Simulation summary

compound	symmetry	functional	net magnetic moment [μB per atom]
triclinic TiBr2Cl4	P1	r2SCAN+rVV10	0.00